Simulation summary

formula & system & theory & remark & log10 of the reaction probability at 250 °C \\
\hline
clean TiN(100) surface & reaction Ru(EtCp)(NC4H4) → C11H12NRu* + H* (by C-H scission, on the surface's metal atoms; Ru(EtCp)(NC4H4) = (ethylcyclopentadienyl)(pyrrolyl)ruthenium) at a full inhibitor layer of butanethiol (bound by BuSH → C4H9S* + ½ H2; 5.6 per nm²), 10 Pa gas pressure, 1.78 nm² cell & transition-state theory on r2SCAN+rVV10 & not checked against measurements; a structure isn't fully relaxed; from a constrained structure, not a true saddle; the inhibitors move aside, over an unknown barrier; the reference layer relaxed to a lower form; with estimated vibrations & -61.0 \\